GeH4/NiSi(010), clean surface, Pnma setting (b shortest), not dissociated, surface concentration 0.89E14 cm-2
functional: rev-vdW-DF2
remark: partly dissociated, with a bond stretched by over 18%; the thin slab distorts; the surface is metastable, as it has a lower form; at best metastable, as a reacted form is lower in r2SCAN+rVV10
shortest bond from adsorbate Ge to surface Ni: 2.38 Å